{"compound": "tetragonal BaFe2As2", "space_group": "I4/mmm", "system": "(101) surface, 11.4 Å film", "method": "DFT (PBE)", "remark": "doubtful", "surface energy γ [J m⁻²]": 1.17}
{"compound": "Mg₂SnSiN₄", "space_group": "I4̄", "system": "Si-site Sb (Sb_Si), 1 in 4", "method": "DFT (PBE)", "a-axis lattice constant [Å]": 4.787, "c [Å]": 9.093, "average bond length at the dopant site (4 nearest neighbors) [Å]": 2.045, "volumetric strain based on volume per atom [%]": 4.418}
{"compound": "In₂GaSb₃", "space_group": "Imm2", "system": "(0 1 0) face, 13.5 Å film", "method": "HSE03", "electron affinity (EA) [eV]": 3.95}
{"compound": "alpha-SnO", "space_group": "P4/nmm", "method": "r2SCAN+D3(BJ)", "DOS within ~0.2 eV of E_F [states/eV per atom]": 0.028}
{"compound": "SnGeO4", "space_group": "Pmn21", "system": "(100) surface, 4.6 Å film", "method": "PBEsol+D3(BJ)", "remark": "doubtful: it includes the strain energy of another functional's geometry", "surface energy γ [J m⁻²]": 2.16}
{"compound": "fluorite-type SrCl₂", "space_group": "Fm3̄m", "system": "(1 1 0) face, 22.0 Å film", "method": "SCAN", "electron affinity (EA) [eV]": 1.15}
{"compound": "In₂GaAl₂P₅", "space_group": "R3m", "system": "(112̄0) face, 6.0 Å film", "method": "r2SCAN0+D4", "theoretical E_g (direct) [eV]": 2.134}
{"compound": "B1 CsCl", "system": "(0 0 1) face, 13.8 Å film", "method": "r2SCAN+D3(BJ)", "valence band maximum below the vacuum level [eV]": 6.09, "observed": "CsCl (Pm-3m): ionisation energy 7.71 eV (photoelectric threshold)"}
{"compound": "ordered Al₀.₇₅In₀.₂₅N", "space_group": "P4̄3m", "method": "DFT (PBE)", "theoretical bandgap [eV]": 2.65}
{"compound": "ordered InAs₀.₇₅P₀.₂₅", "space_group": "P4̄3m", "method": "GFN1-xTB (tight binding)", "mean atomic volume [Å3/atom]": 27.7}
{"compound": "HgZn₅SeTe₅", "space_group": "P3m1", "system": "Zn-site Ga (Ga_Zn) (site 2 of 5), 1 in 15", "method": "RPBE", "remark": "doubtful", "net spin magnetisation per cell [μB]": 0.333, "largest single-site spin moment (m_max) [μB]": 0.091}
{"compound": "Nb₃WO₈", "space_group": "C2/m", "method": "rSCAN", "DOS within ~0.4 eV of E_F [states/eV per atom]": 0.426}
{"compound": "W2GeSi3", "space_group": "Amm2", "system": "(010) surface, 9.2 Å film", "method": "DFT (PBE)", "work function [eV]": 4.39}
{"compound": "ordered K₀.₆Na₀.₄Cl", "space_group": "Immm", "system": "(1 0 0) face, 8.3 Å film", "method": "DFT (PBEsol)", "average distance from each atom to its closest neighbor [Å]": 2.815, "film thickness (nucleus to nucleus) [Å]": 6.622, "minimum atomic pair distance r_min [Å]": 2.627}
{"compound": "FePt₃", "space_group": "Pmmm", "method": "DFT-LDA", "DOS within ~0.4 eV of E_F [states/eV per atom]": 1.113, "spin polarization ratio near the Fermi energy [%]": -7.39, "largest single-site spin moment (m_max) [μB]": 2.999, "observed": "FePt3 (Cu3Au type, Pm-3m): ordered moment 3.3 μB (for Fe, 0 K, saturation moment)"}
{"compound": "ordered GeTe₀.₇₅S₀.₂₅", "space_group": "R3m", "method": "HSE06 hybrid DFT", "remark": "doubtful", "theoretical bandgap [eV]": 0.55}